Rh₂RuZr₃(10-10) surface [P-3m1], film thickness 4.0 Å
functional: r²SCAN+rVV10+SOC
density of electronic states g(E) within roughly 0.2 eV on either side of the Fermi level: 0.811 states/eV per atom

BCo₂Fe [Pnma]
functional: GGA-PBEsol
density of electronic states g(E) within roughly 0.4 eV on either side of the Fermi level: 0.939 states/eV per atom
spin polarization ratio near the Fermi energy: -49.94 %
maximum local spin moment: 2.243 μB

Au₂Mg₃Zr(110) surface [Pmc2₁], film thickness 8.1 Å
functional: HISS
calculated band-gap energy: 0.00 eV

Pt₄Sn [I4/m]
functional: HSE
calculated band-gap energy: 0.00 eV

Hf3B2Bi [P63/mmc], neutral Hf vacancy (6-fold site), 36-atom cell
functional: HSE
density of electronic states g(E) within roughly 0.4 eV on either side of the Fermi level: 0.350 states/eV per atom

NiO₂ (nickel dioxide), 2D form
functional: rev-vdW-DF2
electron affinity: 7.07 eV

Ca₄LaSTe₇Y₃ [C2/m], dopant pair: middle
functional: PET-OMAD-S (machine-learned potential)
defect–defect interaction energy (negative if attractive): 0.237 eV

Al₃Ge₂Mn₃Si [Fmm2]
functional: GGA-PBEsol
E_f: -0.33 eV atom⁻¹

Cl₂KTl(11-20) surface [R3m], film thickness 8.7 Å
functional: r²SCAN+SOC
IP: 5.90 eV

InPt₂U₂(100) surface [P4₂/mnm], film thickness 3.7 Å
functional: GGA-PBEsol
E_surf: 1.78 J/m2

ordered Mg₀.₂Cd₀.₈Se₀.₄Te₀.₆(010) surface [Cm], film thickness 4.5 Å
functional: HISS
calculated band-gap energy: 3.22 eV

La3Co2Ge4 [C2/m], (010) surface, 6.2 Å film
functional: GGA-PBEsol
vacuum work function: 3.33 eV